reduced-density amorphous SiO2, one N2 molecule / r2SCAN on r2SCAN+rVV10 geometries (remark: not checked against measurements; the glass is a bond-switching model) / solution energy at the lowest site (from the free gas, negative if bound, median over 5 cells) -0.08 eV
Pd at the bcc Mo Σ5 (210)[001] symmetric tilt GB, most stable solute configuration, Γ = 1/0.89 atoms/nm² / DFT (r2SCAN) / shortest Pd-Mo distance from the solute 2.86 Å / Bader charge of the Pd solute -0.77 e / Voronoi volume of the Pd solute 18.4 Å³
amorphous In2O3, O atom (bonded to 4 In at 2.10 to 2.38 Å), defect-free, quenched sample 3 / DFT (r2SCAN) (remark: such values missed their lab check; a learned potential made the glass; the sign means little, as η is near 1) / quadrupole coupling C_Q of ¹⁷O 2.27 MHz / field-gradient asymmetry η 0.99
Zr(NMe2)4 adsorbed on Si(111), with one H on each top Si atom, not dissociated, surface concentration 0.87E14 cm-2 / r2SCAN+rVV10 / deformation energy of the surface 0.03 eV / deformation energy of the adsorbate 0.03 eV / interaction energy of the deformed adsorbate and surface -0.63 eV / nonlocal dispersion term of the adsorption energy -0.52 eV
non-crystalline InGaZnO4 formed by cooling at 3 kelvin per picosecond, Ga atom (with a share of the trapped electrons; neighbours O at 1.83, 1.83 and 1.91 Å; nearest metal Zn at 2.57 Å; 1.46 Å from the defect) at an O vacancy (charge 0; the missing O was bonded to 2 In, 1 Ga and 1 Zn; nearest metals Ga at 1.5 Å, Zn at 1.8 Å, In at 2.0 Å, In at 2.5 Å and Zn at 3.3 Å) / DFT (r2SCAN) (remark: not checked against measurements; a learned potential made the glass; with the core hole its sign may differ) / initial-state Ga 1s binding-energy shift (relative to its element's mean in the defect-free film) 0.18 eV / initial-state Ga 1s binding-energy shift (relative to the same atom without the defect) 0.37 eV
OH-terminated amorphous HfO2 (6.7 OH nm⁻²), reaction Ru(tmm)(CO)3 → Ru(tmm)(CO)2* + CO (Ru(tmm)(CO)3 = tricarbonyl(trimethylenemethane)ruthenium) at a full inhibitor layer of trimethoxy(propyl)silane (bound by Si(nPr)(OMe)3 + H* → SiC5H13O2* + CH4O; 2.5 per nm²), simulation cell cross-section 1.19 nm² / r2SCAN+rVV10 (remark: not checked against measurements; from a constrained structure, not a true saddle; one patch of a glass that a learned potential made) / transition-state energy (relative to the separated reactants) 4.55 eV / activation barrier (from the adsorbed state) 5.09 eV / shift of the transition-state energy by the inhibitor (inhibited less uninhibited surface, each at its best site) 3.85 eV
Hf0.5Zr0.5O2, tetragonal, S.G. P42/nmc, cation sites 3.12% La and 3.12% Ta, σ = 0, single SQS configuration, Hf15Zr15LaTaO64 / r2SCAN+rVV10 (remark: not checked against measurements) / Hill bulk modulus 193 GPa / Hill shear modulus 56 GPa
NiSi in Pnma, free-standing 1.07 nm diameter [001] nanowire, 42 atoms per repeat, as Ni21Si21, 300 K, current along the wire / DFT (r2SCAN) (remark: not checked against measurements; partly reconstructed from the ideal cut) / ballistic conductance (Fermi level shifted by -0.2 eV) 2.46 G₀ / ballistic conductance (Fermi level shifted by -0.1 eV) 2.99 G₀ / ballistic conductance (Fermi level shifted by +0.1 eV) 2.59 G₀ / ballistic conductance (Fermi level shifted by +0.2 eV) 2.09 G₀
beta-Si3N4 in P6_3/m, C_{N}–V_{N} pair, ground-state structure at each charge state q / hybrid DFT (HSE06) (remark: the supercell may bias an open shell's anisotropy; not checked against measurements) / change in formation energy at a hydrostatic volume change of -1.5% (charge -1, Fermi level at the valence band top) 5 meV / change in formation energy at a hydrostatic volume change of +1.5% (charge -1, Fermi level at the valence band top) -25 meV / change in formation energy at -2% biaxial strain in the (001) plane (charge -1, Fermi level at the valence band top) -127 meV / change in formation energy at +2% biaxial strain in the (001) plane (charge -1, Fermi level at the valence band top) -71 meV / change in formation energy at -1% strain under uniaxial stress along [100] in the most favourable orientation (charge -1, Fermi level at the valence band top) -123 meV / change in formation energy at +1% strain under uniaxial stress along [100] in the most favourable orientation (charge -1, Fermi level at the valence band top) -129 meV
cubic GaP, point defect P_{Ga}, ground-state structure at each charge state q / DD-r2SCAN (remark: not checked against measurements) / relaxation volume (charge +2, Fermi level at the valence band top) -1.7 Å³ / relaxation volume (charge +2, Fermi level at the conduction band bottom) -7.4 Å³ / slope of the formation energy with tensile biaxial strain in the (001) plane (charge +2, Fermi level at the valence band top) 11 meV/% / slope of the formation energy with tensile strain under uniaxial stress along [110] (charge +2, Fermi level at the valence band top) 5 meV/%
ZrO2:Fe (12.5 cat%) in the monoclinic P21/c phase with compensating V_O on 3.12% of sites, σ = 0, single SQS configuration, Zr28Fe4O62 / HSE06 on r2SCAN+rVV10 geometries (remark: not checked against measurements) / highest filled level relative to the polar Pca21 phase's (aligned at the anions) -0.13 eV / lowest empty level relative to the polar Pca21 phase's (aligned at the anions) 0.07 eV
CH3NC(CH3)NCH2 + O → CH3NC(CH3)NCH + OH reaction with all species adsorbed on Ru(10-15) / RPBE//rev-vdW-DF2 (remark: not checked against measurements) / reaction energy (each species adsorbed separately) 0.74 eV